First-principles data

Q: What does DFT-r2SCAN give for Ge2Si2TiZr(100) surface (space group C2) (4.4 Å thick)?
A: The DOS within ~0.2 eV of EF is 0.328 states/eV per atom.

Task: estimate the DFT-PBE result for AsSSbTe2(010) surface (space group C2/m) (8.1 Å thick).
Answer: electron affinity 3.9 eV

Q: What does DFT-HSE06 give for ScAl4InN6 (scandium aluminum indium nitride) (space group C2/m) (remark: doubtful: it includes the strain energy of another functional's geometry)?
A: The E_mix (ref. Sc5InN6 and Al5InN6, both C2/m) is 34.99 meV/atom.

Task: estimate the DFT-PBE result for the (100) surface of GeSe2 (space group Fdd2) (6.9 Å film).
Answer: specific surface energy 0.3 J/m2

Q: What does PBE+D3(BJ) give for a neutral H interstitial in Ge2SiC3 (space group Cm) (36-atom cell, from the pure elements) (remark: doubtful: it includes the strain energy of another functional's geometry)?
A: The defect formation energy is 1.7 eV.

Task: estimate the revPBE result for Sc4Co7Ge6 (scandium cobalt germanide) (space group Im-3m).
Answer: DOS within ~0.4 eV of EF 0.577 states/eV per atom

Q: What does DFT-PBEsol give for In3Ga2AlN6 (indium gallium aluminum nitride) (space group P3m1)?
A: The theoretical density is 6.221 g/cm3, the mean distance to the closest neighbouring atom is 1.992 Å, the lattice constant a is 3.333 Å, the c lattice constant is 33.02 Å and the avg. distance from N to its 4 NNs is 2.051 Å.

Task: estimate the PET-OMAD-S (machine-learned potential) result for the (100) facet of K2Na3Cl5 (potassium sodium chloride) (space group I4/mmm) (8.4 Å thick).
Answer: specific surface energy 0.2 J/m2

Q: What does DFT-PBEsol give for Mg4Zn2CdO7 (space group C2/m) (remark: doubtful: it includes the strain energy of another functional's geometry)?
A: The E_mix (ref. Mg4Zn3O7 and Mg4Cd3O7, both C2/m) is 18.91 meV/atom.

Q: What does PBE+D4 give for CuN2P(110) surface (space group I-42d) (7.7 Å thick)?
A: The electron affinity is 4.2 eV.

Q: What does MS2 give for a neutral O vacancy (site 3 of 5) in coesite (SiO2) (space group C2/c) (24-atom cell, O-rich) (remark: doubtful: it includes the strain energy of another functional's geometry)?
A: The defect formation energy is 6.0 eV.

Task: estimate the DFT-PBEsol result for a neutral Li vacancy (site 2 of 2) in Na3Li3CdBr8 (sodium lithium cadmium bromide) (space group C2/m) (30-atom supercell).
Answer: total spin moment per cell 0.994 μ_B and largest on-site spin moment 0.087 μ_B